DFT results

Calculations on V substituting for Nb in Zr3Ti2NbN6 (P3m1) (1 in 4) with MACE-MPA-0 (machine-learned potential) (remark: doubtful: the cells may differ in a second way, such as a distortion that only some of them made, so their differences needn't come from the stated change) yield a ΔE_sub of 0.18 eV.

With r2SCAN+rVV10, we obtain for an oxygen substitutional on nitrogen (ON) (site 1 of 6) in Sn2GeSi3N8 (Cm, monoclinic) (1 out of 16) (remark: doubtful: it includes the strain energy of another functional's geometry) a ΔE_sub of -1.47 eV.

Calculations on an arsenic substitutional on oxygen (AsO) in Li2O (Fm-3m, cubic) (1 out of 16) with r2SCAN+D3(BJ) yield a ΔE_sub of 8.36 eV.

With r2SCAN+rVV10, we obtain for a manganese substitutional on molybdenum (MnMo) (site 1 of 3) in ordered W0.125Mo0.875 (R-3m, rhombohedral) (1 out of 28) a ΔE_sub of 0.32 eV.

With OFR2, we obtain for Sn substituting for Ga (4-fold site) in Sr2Pt4Ga3Bi (C222) (1 in 9) (remark: doubtful: it includes the strain energy of another functional's geometry) a ΔE_sub of 0.11 eV.

Calculations on a fluorine substitutional on boron (FB) in YB6 (Pm-3m, cubic) (1 out of 24) with SG4 (remark: doubtful: it includes the strain energy of another functional's geometry) yield a ΔE_sub of 0.00 eV.

With r2SCAN+D3(BJ)-ATM+SOC, we obtain for a bromine substitutional on tellurium (BrTe) (site 2 of 2) in In4SbTe3 (I4/mmm, tetragonal) (1 out of 12) (remark: doubtful: it includes the strain energy of another functional's geometry) a ΔE_sub of -0.55 eV.

With SG4, we obtain for a germanium substitutional on bismuth (GeBi) (8-fold site) in BaCaZnBi2 (Cmc2_1, orthorhombic) (1 out of 12) a ΔE_sub of 0.65 eV.